Computed values

r2SCAN meta-GGA run on LuCoGaGe in Cmcm, No. 63 finished: E_f = -0.5 eV/atom
HSE06 hybrid DFT run on ScHf2TiN5 in Cm finished: computed Eg^dir = 2.22 eV
r2SCAN meta-GGA run on TiAu in P4/nmm, No. 129, no spin finished: E_f = -0.4 eV/atom
r2SCAN meta-GGA run on YFe4Zn8 in I4/mmm, No. 139 finished: maximum on-site magnetic moment = 2.68 Bohr magnetons, μ0M = 0.00 T, modulus of the electron spin polarization P(EF) = 0.0 %, lowest energy among non-FM spin configurations, referenced to FM = -62 meV per magnetic atom
r2SCAN meta-GGA run on La3SiCl3 in Pm-3m, no spin finished: E_f = -1.9 eV/atom
r2SCAN+U run on K2ZnSiO4 in I-4 finished: E_f = -2.4 eV/atom
r2SCAN meta-GGA run on Ti2Ni5Pt in C2/m, No. 12 finished: E_f = -0.6 eV/atom
r2SCAN meta-GGA run on CaEuTi2O6 in Cmmm, No. 65 (remark: the magnetic order is undecided) finished: magnetization M = 0.7 μB per atom
r2SCAN meta-GGA run on Ba2Sr2Os2O9 in P321 finished: volumetric mass density = 7.42 g/cc, E_hull (compound itself excluded from the hull) = 5 meV atom⁻¹, cohesive energy Ec = 5.62 eV/atom
DFT (PBEsol) run on cubic perovskite NaMgF3 finished: volumetric mass density = 2.90 g/cc; vs observed: NaMgF3 (neighborite, Pnma): density = 3.06 g/cm³ (calculated from X-ray cell)
r2SCAN meta-GGA run on Eu3HF5 in Imm2 finished: E_f = -3.5 eV/atom
r2SCAN meta-GGA run on Ti2WRu4Si in P4/mmm finished: volumetric mass density = 10.61 g/cc, E_hull (compound itself excluded from the hull) = 122 meV atom⁻¹, cohesive energy Ec = 6.48 eV/atom, DOS at EF = 0.62 per eV per atom